Pb3Rh4HfLa2 (P-4m2, No. 115) by PET-MAD-S 1.6 (machine-learned potential) → shear modulus (Hill average) 15.53 GPa, Young's modulus (Hill average) 44.48 GPa, elastic constant C11 126.4 GPa, elastic constant C12 89.33 GPa, elastic constant C13 101.5 GPa, elastic constant C33 157.4 GPa
PtCeSi (P63/mmc, No. 194) by r²SCAN → shear modulus (Hill average) 41.60 GPa, Young's modulus (Hill average) 112.1 GPa, elastic constant C11 220.0 GPa, elastic constant C12 137.2 GPa, elastic constant C13 84.37 GPa, elastic constant C33 126.9 GPa
Cd2SeTe (Pmn21) by PET-MAD-S 1.6+D3(BJ) (machine-learned potential) → shear modulus (Hill average) 13.49 GPa, Young's modulus (Hill average) 36.70 GPa, Poisson's ratio (Hill average) 0.360, longitudinal speed of sound in a polycrystal 3.283 km/s, transverse speed of sound in a polycrystal 1.537 km/s, elastic Debye temperature 163.4 K
CoBaS2O8 (R-3, No. 148) by MACE-MPA-0 (machine-learned potential) → shear modulus (Hill average) 25.35 GPa, Young's modulus (Hill average) 64.20 GPa, elastic constant C11 103.8 GPa, elastic constant C12 34.61 GPa, elastic constant C13 32.48 GPa, elastic constant C33 44.24 GPa